First-principles data

LDA on r2SCAN+rVV10 geometries run on free-standing Hf0.5Zr0.5O2 slab (parent phase: polar orthorhombic Pca21, orientation: (001), cation layers: 6), polarization parallel to c, Hf and Zr on alternate planes, 1×2 cell, 2 × (OH⁻ added at the polarization's positive face, H⁺ added at its negative face), 2 In substituting Hf and 1 O vacancy per 53 Å² cell, dopants in the outermost cation layer at the polarization's positive face (remark: the same calculation in r2SCAN+rVV10 missed its lab check; includes a lasting rearrangement of the host; includes a rearrangement of a face with the dopants in the middle) finished: In segregation energy relative to the film center, negative when favorable = -0.265 eV per In